Co3PdSi4 (R3, #146) by PBEsol => formation energy -0.61 eV/atom